Simulation summary

According to HSE, CuAgZnSiSe₂Te₂ [C2] has a Cu₂ZnSiSe₂Te₂–Ag₂ZnSiSe₂Te₂ mixing energy (Fmm2 endmembers as reference) of 5.899 meV/atom.